DFT results

Q: What does HSE06@PBE give for ordered PbS0.8Te0.2 (110) in No. 87 (d_slab = 6.7 Å)?
A: The calculated direct gap Eg,dir is 1.298 eV.